We ran DFT-r2SCAN on the (100) surface of BaMgAsF in P4/nmm (8.7 Å film) and found that its calculated E_gap is 1.64 eV.